Simulation summary

Na2Ca2AsP in P-4m2 | DFT (LDA) | energy of mixing from NaCaP and NaCaAs in the F-43m structure 0.294 meV/atom